Calculated properties

Within transition-state theory on CCSD(T)//ωB97M-V, the gas-phase reaction Ga(acac) + H2O → Ga(OH) + Hacac (acac: acetylacetonato) (remark: not checked against measurements; the saddle lies below the separated products; the barrier from the reactants' complex may be much higher) is found to have a log10 k_eff (s⁻¹) per molecule at 100 Pa co-reactant pressure and 200 °C of 0.3, a log10 k_eff (s⁻¹) per molecule at 100 Pa co-reactant pressure and 300 °C of 0.7 and a log10 k_eff (s⁻¹) per molecule at 100 Pa co-reactant pressure and 400 °C of 1.0. Within transition-state theory on PBE0-D3(BJ), the gas-phase reaction TaI5 + H2 → TaHI4 + HI (remark: not checked against measurements; the saddle lies below the separated products) is found to have a log10 k_eff (s⁻¹) per molecule at 100 Pa co-reactant pressure and 200 °C of -5.1, a log10 k_eff (s⁻¹) per molecule at 100 Pa co-reactant pressure and 300 °C of -3.6 and a log10 k_eff (s⁻¹) per molecule at 100 Pa co-reactant pressure and 400 °C of -2.5. Within transition-state theory on PBE0-D3(BJ), the gas-phase reaction In(OMe)3 + H2O → In(OH)(OMe)2 + MeOH (remark: not checked against measurements; the saddle lies below the separated products; the reactants first form a complex; the barrier from the reactants' complex may be much higher) is found to have a log10 k_eff (s⁻¹) per molecule at 100 Pa co-reactant pressure and 400 °C of 6.8. Within transition-state theory on PBE0-D3(BJ), the gas-phase reaction Ta(NMe2)5 + H2O → Ta(NMe2)4(OH) + HNMe2 (remark: not checked against measurements; the reactants first form a complex; the barrier from the reactants' complex may be much higher) is found to have a log10 k_eff (s⁻¹) per molecule at 100 Pa co-reactant pressure and 200 °C of 2.7, a log10 k_eff (s⁻¹) per molecule at 100 Pa co-reactant pressure and 300 °C of 2.6 and a log10 k_eff (s⁻¹) per molecule at 100 Pa co-reactant pressure and 400 °C of 2.5. the gas-phase reaction Si(NEt2)4 + NH3 → Si(NH2)(NEt2)3 + HNEt2 was studied in transition-state theory on PBE0-D3(BJ) (remark: not checked against measurements; the barrier from the reactants' complex may be much higher), where its log10 k_eff (s⁻¹) per molecule at 100 Pa co-reactant pressure and 200 °C equals -17.6, its log10 k_eff (s⁻¹) per molecule at 100 Pa co-reactant pressure and 300 °C equals -14.2 and its log10 k_eff (s⁻¹) per molecule at 100 Pa co-reactant pressure and 400 °C equals -11.7. the gas-phase reaction GaH3 + HF → GaH2F + H2 was studied in transition-state theory on r2SCAN-D4//PBE0-D3(BJ) (remark: not checked against measurements; the barrier from the reactants' complex may be much higher), where its log10 k_eff (s⁻¹) per molecule at 100 Pa co-reactant pressure and 200 °C equals 4.1, its log10 k_eff (s⁻¹) per molecule at 100 Pa co-reactant pressure and 300 °C equals 4.1 and its log10 k_eff (s⁻¹) per molecule at 100 Pa co-reactant pressure and 400 °C equals 4.0. Within transition-state theory on CCSD(T)//PBE0-D3(BJ), the gas-phase reaction WO2I2 + NH3 → WO2I(NH2) + HI (remark: not checked against measurements; the barrier from the reactants' complex may be much higher) is found to have a log10 k_eff (s⁻¹) per molecule at 100 Pa co-reactant pressure and 200 °C of -6.2, a log10 k_eff (s⁻¹) per molecule at 100 Pa co-reactant pressure and 300 °C of -4.7 and a log10 k_eff (s⁻¹) per molecule at 100 Pa co-reactant pressure and 400 °C of -3.6. the gas-phase reaction TaEt5 + H2O → TaEt4(OH) + C2H6 was studied in transition-state theory on CCSD(T)//PBE0-D3(BJ) (remark: not checked against measurements; the barrier from the reactants' complex may be much higher), where its log10 k_eff (s⁻¹) per molecule at 100 Pa co-reactant pressure and 200 °C equals 0.0, its log10 k_eff (s⁻¹) per molecule at 100 Pa co-reactant pressure and 300 °C equals 0.4 and its log10 k_eff (s⁻¹) per molecule at 100 Pa co-reactant pressure and 400 °C equals 0.7. Within transition-state theory on r2SCAN-D4//PBE0-D3(BJ), the gas-phase reaction SiH3Me + H2O → SiH2Me(OH) + H2 (remark: not checked against measurements; the barrier from the reactants' complex may be much higher) is found to have a log10 k_eff (s⁻¹) per molecule at 100 Pa co-reactant pressure and 200 °C of -11.8, a log10 k_eff (s⁻¹) per molecule at 100 Pa co-reactant pressure and 300 °C of -9.2 and a log10 k_eff (s⁻¹) per molecule at 100 Pa co-reactant pressure and 400 °C of -7.3. the gas-phase reaction CoF2 + SiH4 → CoHF + SiH3F was studied in transition-state theory on PBE0-D3(BJ) (remark: not checked against measurements; oxidative addition wasn't searched), where its log10 k_eff (s⁻¹) per molecule at 100 Pa co-reactant pressure and 200 °C equals 2.1, its log10 k_eff (s⁻¹) per molecule at 100 Pa co-reactant pressure and 300 °C equals 2.4 and its log10 k_eff (s⁻¹) per molecule at 100 Pa co-reactant pressure and 400 °C equals 2.7. Within transition-state theory on PBE0-D3(BJ)//ωB97M-V, the gas-phase reaction Y(OMe)3 + NH3 → Y(NH2)(OMe)2 + MeOH (remark: not checked against measurements; the saddle lies below the separated products; the reactants first form a complex; the barrier from the reactants' complex may be much higher) is found to have a log10 k_eff (s⁻¹) per molecule at 100 Pa co-reactant pressure and 200 °C of -1.7, a log10 k_eff (s⁻¹) per molecule at 100 Pa co-reactant pressure and 300 °C of -0.2 and a log10 k_eff (s⁻¹) per molecule at 100 Pa co-reactant pressure and 400 °C of 0.9. the gas-phase reaction TiBr4 + SiH4 → TiHBr3 + SiH3Br was studied in transition-state theory on ωB97M-V//PBE0-D3(BJ) (remark: not checked against measurements), where its log10 k_eff (s⁻¹) per molecule at 100 Pa co-reactant pressure and 200 °C equals -10.2, its log10 k_eff (s⁻¹) per molecule at 100 Pa co-reactant pressure and 300 °C equals -7.8 and its log10 k_eff (s⁻¹) per molecule at 100 Pa co-reactant pressure and 400 °C equals -6.1. the gas-phase reaction PH2(tBu) + H2O → PH2(OH) + isobutane was studied in transition-state theory on PBE0-D3(BJ) (remark: not checked against measurements; the barrier from the reactants' complex may be much higher), where its log10 k_eff (s⁻¹) per molecule at 100 Pa co-reactant pressure and 200 °C equals -29.1, its log10 k_eff (s⁻¹) per molecule at 100 Pa co-reactant pressure and 300 °C equals -23.5 and its log10 k_eff (s⁻¹) per molecule at 100 Pa co-reactant pressure and 400 °C equals -19.6. Within transition-state theory on CCSD(T)//PBE0-D3(BJ), the gas-phase reaction TaH5 + H2O → TaH4(OH) + H2 (remark: not checked against measurements; the reactants first form a complex; the barrier from the reactants' complex may be much higher; at the collision or kT/h limit) is found to have a log10 k_eff (s⁻¹) per molecule at 100 Pa co-reactant pressure and 200 °C of 7.0. the gas-phase reaction MoCpH(CO)3 + NH3 → MoCp(NH2)(CO)3 + H2 was studied in transition-state theory on ωB97M-V//PBE0-D3(BJ) (remark: not checked against measurements; the barrier from the reactants' complex may be much higher), where its log10 k_eff (s⁻¹) per molecule at 100 Pa co-reactant pressure and 200 °C equals -29.0, its log10 k_eff (s⁻¹) per molecule at 100 Pa co-reactant pressure and 300 °C equals -23.5 and its log10 k_eff (s⁻¹) per molecule at 100 Pa co-reactant pressure and 400 °C equals -19.6. Within transition-state theory on ωB97M-V//PBE0-D3(BJ), the gas-phase reaction Sn(NEt2)4 + HF → SnF(NEt2)3 + HNEt2 (remark: not checked against measurements; the reactants first form a complex; the barrier from the reactants' complex may be much higher) is found to have a log10 k_eff (s⁻¹) per molecule at 100 Pa co-reactant pressure and 300 °C of 6.5 and a log10 k_eff (s⁻¹) per molecule at 100 Pa co-reactant pressure and 400 °C of 5.8. Within transition-state theory on ωB97M(2)//PBE0-D3(BJ), the gas-phase reaction SiH2Me2 + HF → SiHMe2F + H2 (remark: not checked against measurements; the barrier from the reactants' complex may be much higher) is found to have a log10 k_eff (s⁻¹) per molecule at 100 Pa co-reactant pressure and 200 °C of -10.3, a log10 k_eff (s⁻¹) per molecule at 100 Pa co-reactant pressure and 300 °C of -7.9 and a log10 k_eff (s⁻¹) per molecule at 100 Pa co-reactant pressure and 400 °C of -6.2. Within transition-state theory on PBE0-D3(BJ), the gas-phase reaction Ir(MeCp)(chd) + HF → IrF(chd) + MeCpH (chd: 1,3-cyclohexadiene) (remark: not checked against measurements; the saddle lies below the separated products; the barrier from the reactants' complex may be much higher) is found to have a log10 k_eff (s⁻¹) per molecule at 100 Pa co-reactant pressure and 200 °C of -11.3, a log10 k_eff (s⁻¹) per molecule at 100 Pa co-reactant pressure and 300 °C of -8.9 and a log10 k_eff (s⁻¹) per molecule at 100 Pa co-reactant pressure and 400 °C of -7.2. Within transition-state theory on CCSD(T)//PBE0-D3(BJ), the gas-phase reaction ZnEt2 + HF → ZnEtF + C2H6 (remark: not checked against measurements; the barrier from the reactants' complex may be much higher) is found to have a log10 k_eff (s⁻¹) per molecule at 100 Pa co-reactant pressure and 200 °C of -1.1, a log10 k_eff (s⁻¹) per molecule at 100 Pa co-reactant pressure and 300 °C of -0.4 and a log10 k_eff (s⁻¹) per molecule at 100 Pa co-reactant pressure and 400 °C of 0.1. Within transition-state theory on PBE0-D3(BJ), the gas-phase reaction Co(acac)2 + H2 → CoH(acac) + Hacac (acac: acetylacetonato) (remark: not checked against measurements; the saddle lies below the separated products; oxidative addition wasn't searched) is found to have a log10 k_eff (s⁻¹) per molecule at 100 Pa co-reactant pressure and 200 °C of -7.6, a log10 k_eff (s⁻¹) per molecule at 100 Pa co-reactant pressure and 300 °C of -5.4 and a log10 k_eff (s⁻¹) per molecule at 100 Pa co-reactant pressure and 400 °C of -3.9. the gas-phase reaction PCl3 + HF → PFCl2 + HCl was studied in transition-state theory on r2SCAN-D4//PBE0-D3(BJ) (remark: not checked against measurements; the barrier from the reactants' complex may be much higher), where its log10 k_eff (s⁻¹) per molecule at 100 Pa co-reactant pressure and 200 °C equals -10.0, its log10 k_eff (s⁻¹) per molecule at 100 Pa co-reactant pressure and 300 °C equals -7.6 and its log10 k_eff (s⁻¹) per molecule at 100 Pa co-reactant pressure and 400 °C equals -6.0. the gas-phase reaction TiI4 + H2S → TiI3(SH) + HI was studied in transition-state theory on r2SCAN-D4//PBE0-D3(BJ) (remark: not checked against measurements; the barrier from the reactants' complex may be much higher), where its log10 k_eff (s⁻¹) per molecule at 100 Pa co-reactant pressure and 200 °C equals -4.5, its log10 k_eff (s⁻¹) per molecule at 100 Pa co-reactant pressure and 300 °C equals -3.1 and its log10 k_eff (s⁻¹) per molecule at 100 Pa co-reactant pressure and 400 °C equals -2.0. Within transition-state theory on ωB97M(2)//PBE0-D3(BJ), the gas-phase reaction InMe3 + NH3 → InMe2(NH2) + CH4 (remark: not checked against measurements; the barrier from the reactants' complex may be much higher) is found to have a log10 k_eff (s⁻¹) per molecule at 100 Pa co-reactant pressure and 200 °C of -5.6, a log10 k_eff (s⁻¹) per molecule at 100 Pa co-reactant pressure and 300 °C of -4.1 and a log10 k_eff (s⁻¹) per molecule at 100 Pa co-reactant pressure and 400 °C of -3.1. Within transition-state theory on PBE0-D3(BJ), the gas-phase reaction ZnMe2 + HF → ZnMeF + CH4 (remark: not checked against measurements; the barrier from the reactants' complex may be much higher) is found to have a log10 k_eff (s⁻¹) per molecule at 100 Pa co-reactant pressure and 200 °C of 0.4, a log10 k_eff (s⁻¹) per molecule at 100 Pa co-reactant pressure and 300 °C of 1.0 and a log10 k_eff (s⁻¹) per molecule at 100 Pa co-reactant pressure and 400 °C of 1.5.